Calculated properties

Crystal; Case; Theory; Remark; Result
reaction Al(Me-amd)I* → AlI* + Me-amd* on Al-terminated θ-CuAl2(001); Me-amd: N,N'-dimethylacetamidinate; harmonic transition-state theory on optB88-vdW//rev-vdW-DF2; the same calculation in rev-vdW-DF2 missed its lab check on barriers; "log10 of the rate constant of the forward reaction in s⁻¹ at 200 °C 8.3; log10 of the rate constant of the forward reaction in s⁻¹ at 300 °C 9.3; log10 of the rate constant of the forward reaction in s⁻¹ at 400 °C 10.0; log10 of the reverse rate constant in s⁻¹ at 300 °C, per site at unit coverages 10.4"
reaction Mo((CH3)3CN)2(N(CH3)2)2* → Mo((CH3)3CN)2(CH3NCH2)(N(CH3)2)* + H* on Si-terminated tetragonal MoSi2(112); -; harmonic transition-state theory on RPBE//rev-vdW-DF2; "the surface itself rearranges; the barrier may be far too high, as the path may not begin at the reactant's lowest pose"; "log10 of the rate constant of the forward reaction in s⁻¹ at 200 °C -10.1; log10 of the rate constant of the forward reaction in s⁻¹ at 300 °C -6.4; log10 of the rate constant of the forward reaction in s⁻¹ at 400 °C -3.7; log10 of the reverse rate constant in s⁻¹ at 300 °C, per site at unit coverages -8.7; log10 of the reactive sticking coefficient at 300 °C -29.9"
the reaction NbI3* → NbI2* + I* on Si-terminated NbSi2(10-12); -; harmonic transition-state theory on optB88-vdW//rev-vdW-DF2; "the same calculation in rev-vdW-DF2 missed its lab check on barriers; the surface itself rearranges"; "log10 of the rate constant of the forward reaction in s⁻¹ at 200 °C 10.0; log10 of the rate constant of the forward reaction in s⁻¹ at 300 °C 10.5; log10 of the rate constant of the forward reaction in s⁻¹ at 400 °C 10.8; log10 of the reverse rate constant in s⁻¹ at 300 °C, per site at unit coverages 9.2"
scission of surface-bound RuCl2(CO) into surface-bound RuCl2 and CO on Ru(0001); -; harmonic transition-state theory on optB88-vdW//rev-vdW-DF2; the same calculation in rev-vdW-DF2 missed its lab check on barriers; "log10 of the rate constant of the forward reaction in s⁻¹ at 200 °C 11.7; log10 of the rate constant of the forward reaction in s⁻¹ at 300 °C 11.9; log10 of the rate constant of the forward reaction in s⁻¹ at 400 °C 12.1; log10 of the reverse rate constant in s⁻¹ at 300 °C, per site at unit coverages 7.6"
splitting of surface-bound CH3CH2CH2CH2 into surface-bound CH3CH2CH2CH and one hydrogen adatom on the nickel/silicon-terminated (010) face of NiSi (b the shortest axis, c the longest); -; harmonic transition-state theory on rev-vdW-DF2; this method missed its lab check on barriers; "log10 of the rate constant of the forward reaction in s⁻¹ at 200 °C -0.5; log10 of the rate constant of the forward reaction in s⁻¹ at 300 °C 1.9; log10 of the rate constant of the forward reaction in s⁻¹ at 400 °C 3.6; log10 of the reverse rate constant in s⁻¹ at 300 °C, per site at unit coverages 0.8"
the reaction Rh(acac)3* + O* → Rh(CH3C(O)CHC(CH2)O)(acac)2* + OH* on Rh(211); acac: acetylacetonate; harmonic transition-state theory on r²SCAN+rVV10//rev-vdW-DF2; "the same calculation in rev-vdW-DF2 missed its lab check on barriers; the slab's lower magnetic state isn't used"; "base-10 logarithm of the per-site forward rate constant in s⁻¹ at 200 °C and unit coverages 4.4; base-10 logarithm of the per-site forward rate constant in s⁻¹ at 300 °C and unit coverages 5.6; base-10 logarithm of the per-site forward rate constant in s⁻¹ at 400 °C and unit coverages 6.5; log10 of the reverse rate constant in s⁻¹ at 300 °C, per site at unit coverages -14.2"
reaction Mo(CH2CHCH2)Cp(CO)2* → Mo(CH2CHCH2)(CO)2* + (Cp)* on Mo(110); -; harmonic transition-state theory on r²SCAN+rVV10//rev-vdW-DF2; "the same calculation in rev-vdW-DF2 missed its lab check on barriers; it probably has a faster way to split; DFT didn't follow the whole path"; "log10 of the rate constant of the forward reaction in s⁻¹ at 200 °C -2.9; log10 of the rate constant of the forward reaction in s⁻¹ at 300 °C 0.0; log10 of the rate constant of the forward reaction in s⁻¹ at 400 °C 2.0; log10 of the reverse rate constant in s⁻¹ at 300 °C, per site at unit coverages -6.5; log10 of the reactive sticking coefficient at 300 °C 0.0"
the reaction TaNF* → TaF* + N* on N-terminated ε-TaN(10-11); -; harmonic transition-state theory on r²SCAN+rVV10//rev-vdW-DF2; "the same calculation in rev-vdW-DF2 missed its lab check on barriers; the saddle has no imaginary mode on a rigid slab"; "log10 of the rate constant of the forward reaction in s⁻¹ at 200 °C -2.6; log10 of the rate constant of the forward reaction in s⁻¹ at 300 °C 0.1; log10 of the rate constant of the forward reaction in s⁻¹ at 400 °C 2.0; log10 of the reverse rate constant in s⁻¹ at 300 °C, per site at unit coverages 8.5"
reaction Ir(CH2CHCHCH2)(Cp)* → Ir(CH2CHCCH2)(Cp)* + H* on Ir(211); -; harmonic transition-state theory on RPBE//rev-vdW-DF2; the barrier may be far too high, as the path may not begin at the reactant's lowest pose; "log10 of the rate constant of the forward reaction in s⁻¹ at 200 °C 11.9; log10 of the rate constant of the forward reaction in s⁻¹ at 300 °C 12.2; log10 of the rate constant of the forward reaction in s⁻¹ at 400 °C 12.4; log10 of the reverse rate constant in s⁻¹ at 300 °C, per site at unit coverages -0.6; log10 of the reactive sticking coefficient at 300 °C 0.0"
the reaction cyclo[CCHCHCHCHCH]* → CHCHCHCHCHC* on Ni(111); -; harmonic transition-state theory on rev-vdW-DF2; this method missed its lab check on barriers; "log10 of the rate constant of the forward reaction in s⁻¹ at 200 °C 6.3; log10 of the rate constant of the forward reaction in s⁻¹ at 300 °C 7.5; log10 of the rate constant of the forward reaction in s⁻¹ at 400 °C 8.3; lg(k_rev/s⁻¹) at 300 °C 8.5"
reaction Mo((CH3)3CNH)((CH3)3CN)(NH3)* → Mo((CH3)3CN)2(NH3)* + H* on Mo/N-terminated β-Mo2N(001); -; harmonic transition-state theory on r²SCAN+rVV10//rev-vdW-DF2; "the same calculation in rev-vdW-DF2 missed its lab check on barriers; the program warned about an electronic state; the barrier may be too low, as DFT didn't follow the whole path"; "log10 of the rate constant of the forward reaction in s⁻¹ at 200 °C 3.9; log10 of the rate constant of the forward reaction in s⁻¹ at 300 °C 5.5; log10 of the rate constant of the forward reaction in s⁻¹ at 400 °C 6.7; log10 of the reverse rate constant in s⁻¹ at 300 °C, per site at unit coverages 2.2"
the reaction cyclo[CH2CHCHCHCHCH]* → C6H6* + H* on Si-terminated C54-TiSi2(111); -; harmonic transition-state theory on r²SCAN+rVV10//rev-vdW-DF2; the same calculation in rev-vdW-DF2 missed its lab check on barriers; "log10 of the rate constant of the forward reaction in s⁻¹ at 200 °C 8.9; log10 of the rate constant of the forward reaction in s⁻¹ at 300 °C 9.7; log10 of the rate constant of the forward reaction in s⁻¹ at 400 °C 10.3; log10 of the reverse rate constant in s⁻¹ at 300 °C, per site at unit coverages 2.9"
the reaction Al(CH3CH(CH2)CH3)(Me-amd)* → Al(CH3CH(CH2)CH3)* + Me-amd* on Al/Ni-terminated NiAl(110); Me-amd: N,N'-dimethylacetamidinate; harmonic transition-state theory on r²SCAN+rVV10//rev-vdW-DF2; "the same calculation in rev-vdW-DF2 missed its lab check on barriers; the saddle has no imaginary mode on a rigid slab"; "log10 of the rate constant of the forward reaction in s⁻¹ at 200 °C 5.8; log10 of the rate constant of the forward reaction in s⁻¹ at 300 °C 6.8; log10 of the rate constant of the forward reaction in s⁻¹ at 400 °C 7.5; log10 of the reverse rate constant in s⁻¹ at 300 °C, per site at unit coverages 10.7"
dissociation of adsorbed BI2 into adsorbed BI and I on Cu(111); -; harmonic transition-state theory on RPBE//rev-vdW-DF2; no saddle, as the path falls straight to the products; "log10 of the rate constant of the forward reaction in s⁻¹ at 200 °C 12.2; log10 of the rate constant of the forward reaction in s⁻¹ at 300 °C 12.2; log10 of the rate constant of the forward reaction in s⁻¹ at 400 °C 12.2; log10 of the reverse rate constant in s⁻¹ at 300 °C, per site at unit coverages 5.9"
cyclo[CH(SiI)CHCHCHCH](a) → Cp(a) + SiI(a) step on a NiSi2(111) slab with Si termination; -; harmonic transition-state theory on RPBE//rev-vdW-DF2; -; "log10 of the rate constant of the forward reaction in s⁻¹ at 200 °C 11.0; log10 of the rate constant of the forward reaction in s⁻¹ at 300 °C 11.6; log10 of the rate constant of the forward reaction in s⁻¹ at 400 °C 11.9; log10 of the reverse rate constant in s⁻¹ at 300 °C, per site at unit coverages 10.3"
reaction chain-C6* → CCCC* + C2* on Si-terminated tetragonal WSi2(112); chain-C6: a chain of bare carbon atoms; harmonic transition-state theory on rev-vdW-DF2; this method missed its lab check on barriers; "log10 of the rate constant of the forward reaction in s⁻¹ at 200 °C -10.3; log10 of the rate constant of the forward reaction in s⁻¹ at 300 °C -6.0; log10 of the rate constant of the forward reaction in s⁻¹ at 400 °C -2.9; log10 of the reverse rate constant in s⁻¹ at 300 °C, per site at unit coverages 4.5"